Formula & Space group & System & Functional & Remark & Result \\
\hline
HfO2 & Pca21 & La on Hf's site next to Ta on Hf's site, charge -1, spin 1/2, about C1 symmetry, nucleus: O with 2 Hf at 2.06 to 2.16 Å, 1 Ta at 2.17 Å and 1 La at 2.89 Å, 2.17 Å from the atom with the most spin & HSE & the electron may be partly the host's own & isotropic ¹⁷O hyperfine coupling a 1.53 MHz; axial ¹⁷O hyperfine coupling b (A∥ = a + 2b) -4.27 MHz; quadrupole coupling eQVzz/h of ¹⁷O 1.45 MHz; field-gradient asymmetry η 0.72; net spin on the atom (in its Voronoi cell) 0.047 electrons; net p spin on the atom (in its PAW sphere) 0.008 electrons \\
N dangling bond (backed by two Si) near the interface of Si$_3$N$_4$ on the polar faces of GaN & - & 2.7 Å into the amorphous Si3N4 from interface 1, the Ga face, (0001), of GaN against Si3N4, total charge 0, reaction: N• + H2 → N-H + H & LC-ωPBE & one path at one site in one model; the bonds that change differ from those named; not checked against measurements & reaction energy from separated reactants to separated products -0.36 eV \\
monoclinic (P21/c) ZrO2 with Sr on 6.25% of the cation sites and compensating vacancies on 3.12% of the O sites & - & clamped to the polar phase's (001) plane at -2% biaxial strain, in its own lowest orientation, one quasi-random Zr30Sr2O62 cell & HSE06 on r2SCAN+rVV10 geometries & not checked against measurements & highest filled level relative to the polar Pca21 film's (aligned at the anions) -0.01 eV; lowest empty level relative to the polar Pca21 film's (aligned at the anions) -0.13 eV \\
amorphous gallium zinc oxide with an atomic Ga:Zn ratio of 5:1 & - & O atom (neighbours Ga at 1.82 Å (which has 4 O), Ga at 1.94 Å (5 O), Zn at 2.26 Å (6 O)), melt-quench model no. 5, without defects, 1 eV smearing, energy calibration from the experimental ZnO peak position & r2SCAN with half a core hole & not checked against measurements; a learned potential made the glass & peak cross-section of the O K-edge absorption (1st of 2 peaks) 1.32 Mb; peak cross-section of the O K-edge absorption (2nd of 2 peaks) 0.95 Mb \\
GaAs & - & hafnium incorporated on the gallium sublattice, charge 0, spin 1/2, about D2 symmetry, nucleus: As with 4 Ga at 2.44 to 2.46 Å, 6.23 Å from the atom with the most spin, mean of 4 alike & r2SCAN on HSE06 geometries & another electronic state than HSE06's; the isotropic part lacks core polarization; in a test radical the isotropic part was over 25% off the all-electron value & isotropic ⁷⁵As hyperfine coupling a 17.6 MHz; axial ⁷⁵As hyperfine coupling b (A∥ = a + 2b) 1.65 MHz \\
aqueous-phase [Pt(C$_2$H$_6$NO)(OH)$_3$(H$_2$O)] & - & octahedral, singlet, ligand bound by 1 alcohol O and 1 amine N; ligand, in any protonation state: ethanolamine & B3LYP-D4/C-PCM with no outer waters & - & O-H bond length of the most positive H 0.976 Å; zero-point energy 410.1 kJ/mol; coordination number of Pt 6 \\
IrSi & Pnma & dissolved Cr, rich limits set by the pure elements or spontaneous vacancies, ignoring other compounds & PBEsol on r2SCAN geometries & the same calculation in r2SCAN missed its lab check & equilibrium activation energy of diffusion by Ir vacancies, from its most stable site (Ir-rich) 4.82 eV; equilibrium activation energy of diffusion by Ir vacancies, from its most stable site (Si-rich) 3.37 eV \\
polar Pca2₁ HfO$_2$ containing Gd on 6.25% of cation sites together with compensating O-site vacancies on 1.56% of O sites & - & polar-phase (001) in-plane lattice, ε$_∥$ = +2%, this phase in its lowest-energy epitaxial orientation, single quasirandom Hf$_{30}$Gd$_2$O$_{63}$ supercell & r2SCAN+rVV10 & not checked against measurements & shortest edge of the pseudocubic cell 4.981 Å; middle edge of the pseudocubic cell 5.137 Å; longest edge of the pseudocubic cell 5.356 Å \\